Computed values

[revPBE] Na₂LiSbO₄ (space group P-6m2): average volume per atom = 14 Å³/atom
[PET-MAD-S 1.6 (machine-learned potential)] ordered InSe₀.₅S₀.₅, atomically thin sheet, ε_biax = +1.2% in plane: E(ε) − E(0) = 2.292 meV per atom, average in-plane stress (tensile positive) = 0.877 N/m